{"formula": "ordered Hf₀.₅Zr₀.₅O₂", "sg": "Pc, monoclinic", "case": "Y substituting for Zr complexed with F substituting for O, polar orthorhombic phase, Hf and Zr in alternate (001) planes, charge -1, spin 1/2, on the O site with 1 Hf and 2 Zr at a mean 2.11 Å, about C1 symmetry, nucleus: Zr with 7 O at 2.07 to 2.22 Å, 3.33 Å from the atom with the most spin", "xc": "HSE06", "remark": "hardly checked against measurements for such a metal; this charge is never the stable one; much of the isotropic part may be the PAW potential's error; the isotropic part is numerically unsure by about 3 MHz; the orbital term is left out, and may be large; the isotropic part lacks core polarization", "⁹¹Zr hyperfine interaction tensor eigenvalue closest to zero [MHz]": 12.6, "A(⁹¹Zr) principal value (middle in magnitude) [MHz]": 19.6, "A(⁹¹Zr) principal value (largest in magnitude) [MHz]": 23.4}
{"formula": "monoclinic ZrO2", "sg": "P21/c", "case": "Si on Zr's site next to Ti on Zr's site, charge +1, spin 1/2, about C1 symmetry, nucleus: Zr with 7 O at 2.04 to 2.28 Å, 2.18 Å from the atom with the most spin", "xc": "HSE06", "remark": "a lower, rearranged state exists; the isotropic part is numerically unsure by about 3 MHz; the isotropic part lacks core polarization", "⁹¹Zr hyperfine interaction tensor eigenvalue closest to zero [MHz]": 3.90, "A(⁹¹Zr) principal value (middle in magnitude) [MHz]": 6.49, "A(⁹¹Zr) principal value (largest in magnitude) [MHz]": 6.98}